First-principles data

ScF3(100) at its sixfold site, ligand transfer F* + Hacac → acac* + HF, which hands acac to a top Sc atom (originally bonded to 6 F), 1.62 nm² cell by r2SCAN+rVV10 -> length of the new O-Sc bond in the product 1.96 Å